First-principles data

r2SCAN+U run on Sr3FeRuO7 (I4mm) finished: net spin moment = 0.00 μ_B/atom
r2SCAN+U run on tetragonal Cr(SO4)F (I-4) finished: net spin moment = 0.00 μ_B/atom
r²SCAN run on tetragonal KCo2Se2 (potassium cobalt selenide) (I4/mmm) finished: V/N = 20.9 Å^3/atom
r2SCAN+rVV10 run on MoBr2Cl (Cmc21) finished: net spin moment = 0.00 μ_B/atom
r2SCAN+rVV10 run on triclinic Be2(BH4)F3 (P-1) finished: net spin moment = 0.00 μ_B/atom
r2SCAN+U+rVV10 fit to orders run on orthorhombic KFeO2 (potassium iron oxide) (Pna2_1), transition: Néel finished: Curie-Weiss temperature from energy mapping = -1330 K, magnon bandwidth from energy mapping = 131 meV, spin-wave velocity vsw from exchange constants fitted to different magnetic orders = 39.6 km s⁻¹
r²SCAN run on Mn3Ru (I4/mmm) finished: V/N = 13.9 Å^3/atom
r2SCAN+rVV10 run on tetragonal RbMnTe2 (rubidium manganese telluride) (I-4m2) finished: net spin moment = 1.00 μ_B/atom
HSEsol run on trigonal Na2SnTe2 (sodium tin telluride) (P-3m1) finished: net spin moment = 0.00 μ_B/atom
GGA-PBE run on cubic BaN2 (barium nitride) (Pa-3) finished: net spin moment = 0.00 μ_B/atom
r²SCAN run on Li2Hg3O3 (Cm) finished: V/N = 16.5 Å^3/atom
r2SCAN+rVV10 run on triclinic SbAs3Se6 (P1) finished: formation energy per atom = -0.17 eV/atom
r²SCAN run on SrMnSbF (P4/nmm) finished: net magnetization per magnetic atom after relaxation of the spin directions = 0.00 μ_B
HSE run on trigonal CdXe2Br2 (P-3m1) finished: calculated smallest direct gap = 4.52 eV
r2SCAN0 run on tetragonal Sr3Sc2O5Cl2 (I4/mmm) finished: calculated smallest direct gap = 7.27 eV, volumetric mass density = 4.24 g/cm^3, energy relative to competing phases = 0 meV atom⁻¹
HSE run on monoclinic Pr2Lu4O9 (praseodymium lutetium oxide) (Cm) (remark: 4f levels left out) finished: calculated smallest direct gap = 5.02 eV